With r2SCAN, we obtain for CrSiSe₂F (P4/mmm) a ħω_p of 3.98 eV, an RMS Fermi velocity of 4.68 ×10⁵ m/s, an interconnect figure of merit ρλ of 17.1 ×10⁻¹⁶ Ω m², a minimum plasma energy ħω_p of 2.67 eV, a largest principal plasma frequency of 4.49 eV and a figure of merit ρλ along the optimal transport axis of 14.3 ×10⁻¹⁶ Ω m².

With r2SCAN, we obtain for AgCu3V4O12 (Im-3) a ħω_p of 2.15 eV, an RMS Fermi velocity of 2.60 ×10⁵ m/s, an interconnect figure of merit ρλ of 29.8 ×10⁻¹⁶ Ω m² and a degree of transport spin polarisation of 100 %.

Calculations on intermetallic La₆CoAg₂ (P2₁/c) with r2SCAN yield a ħω_p of 1.91 eV, an RMS Fermi velocity of 2.19 ×10⁵ m/s, an interconnect figure of merit ρλ of 31.8 ×10⁻¹⁶ Ω m², a minimum plasma energy ħω_p of 1.78 eV, a largest principal plasma frequency of 2.01 eV and a figure of merit ρλ along the optimal transport axis of 28.9 ×10⁻¹⁶ Ω m².

With r2SCAN, we obtain for La₂Rh₄GeSb₃ (P4̄m2) a ħω_p of 3.66 eV, an RMS Fermi velocity of 4.61 ×10⁵ m/s, an interconnect figure of merit ρλ of 17.7 ×10⁻¹⁶ Ω m², a minimum plasma energy ħω_p of 2.12 eV, a largest principal plasma frequency of 4.22 eV and a figure of merit ρλ along the optimal transport axis of 13.4 ×10⁻¹⁶ Ω m².

Calculations on intermetallic Ti₄MoIn₃ (P4/mmm) with r2SCAN yield a ħω_p of 2.56 eV, an RMS Fermi velocity of 2.85 ×10⁵ m/s, an interconnect figure of merit ρλ of 24.3 ×10⁻¹⁶ Ω m², a minimum plasma energy ħω_p of 1.02 eV, a largest principal plasma frequency of 3.05 eV and a figure of merit ρλ along the optimal transport axis of 17.8 ×10⁻¹⁶ Ω m².

Calculations on Sb2Se (P2/m) with r2SCAN+rVV10 yield a ħω_p of 6.91 eV, an RMS Fermi velocity of 12.1 ×10⁵ m/s, an interconnect figure of merit ρλ of 12.9 ×10⁻¹⁶ Ω m², a minimum plasma energy ħω_p of 6.28 eV, a largest principal plasma frequency of 7.21 eV and a figure of merit ρλ along the optimal transport axis of 11.8 ×10⁻¹⁶ Ω m².

Calculations on the hafnium cobalt boride Hf₂Co₂₁B₆ (Fm3̄m) with r2SCAN yield a ħω_p of 2.85 eV, an RMS Fermi velocity of 1.84 ×10⁵ m/s, an interconnect figure of merit ρλ of 16.2 ×10⁻¹⁶ Ω m² and a degree of transport spin polarisation of 69 %.

Calculations on intermetallic Au₉Sn (C2/m) with r2SCAN yield a ħω_p of 6.69 eV, an RMS Fermi velocity of 10.3 ×10⁵ m/s, an interconnect figure of merit ρλ of 11.8 ×10⁻¹⁶ Ω m², a minimum plasma energy ħω_p of 6.21 eV, a largest principal plasma frequency of 7.09 eV and a figure of merit ρλ along the optimal transport axis of 10.6 ×10⁻¹⁶ Ω m².